First-principles data

GeSe2 in I-42d, +3% biaxial strain in the (110) plane, other dimensions held by DFT (r2SCAN) → static permittivity 9.0